Calculated properties

| formula | symmetry | system | functional | remark | result |
|---|---|---|---|---|---|
| low quartz (SiO2) | - | (Va_O + As_Si) complex, total magnetic moment 0 μB for q = +1 and 1 μB for q = 0, metastable configuration at q = 0 | HISS + one-dimensional multiphonon theory with HSE06 coupling | one vibration describes it poorly; from an extrapolated curve; near or past the s-wave limit, so it only shows fast capture; such values missed their lab check badly, and real capture can be far faster | direct multiphonon electron capture cross-section at room temperature, charge state +1 2.3e-14 cm² |
| InGaZnO4 | P2/m | vacancy of Zn next to interstitial H, with its cations ordered, net spin 1 μB at charge 0 and 0 μB at charge -1 | HISS + one-dimensional multiphonon theory with HSE06 coupling | one charge is never the lowest (negative U); such values missed their lab check badly, and real capture can be far faster | direct multiphonon electron capture cross-section at room temperature, charge state 0 2.6e-19 cm² |